Ta6FeAlGa (P-6) was studied in LAK (remark: doubtful: it includes the strain energy of another functional's geometry), where its excess enthalpy over a mechanical mixture of P-62m Ta6FeAl2 and P-62m Ta6FeGa2 equals 1.017 meV atom⁻¹.